DFT results

Task: estimate the r²SCAN result for La16IrPd31B32C16 [I-42m].
Answer: volume per atom 13.4 Å^3/atom